{"formula": "gaseous CoCl2(NCMe)", "case": "name: (acetonitrile)dichlorocobalt", "xc": "ωB97M-V//ωB97X-D3(BJ)", "Co 3d component of the MO hosting the attached electron after dissociation of the anion [%]": 68, "Co 4s component of the MO hosting the attached electron after dissociation of the anion [%]": 29, "RMS orbital radius r_rms of the additional electron in the fragmented negative ion [Å]": 1.2}
{"formula": "gaseous Co(CO)2(NO)(OH2)", "case": "name: aquadicarbonyl(nitrosyl)cobalt", "xc": "ωB97M-V//ωB97X-D3(BJ)", "remark": "spin-contaminated", "Co 3d component of the MO hosting the attached electron after dissociation of the anion [%]": 82, "Co 4s component of the MO hosting the attached electron after dissociation of the anion [%]": 10, "RMS orbital radius r_rms of the additional electron in the fragmented negative ion [Å]": 1.1}